GaAlN2 (space group P3m1) / evGW0 / theoretical Eg: 4.88 eV
V2Mn3Ga (space group Cmmm) / DFT-r2SCAN / theoretical Eg: 0.00 eV
scheelite SrWO4 / r2SCAN+U / theoretical Eg: 5.03 eV
InMo3Te3 (space group P6_3/m) / DFT-HSE06 / theoretical Eg: 0.00 eV [experiment: band gap 0 eV (a metal, no gap)]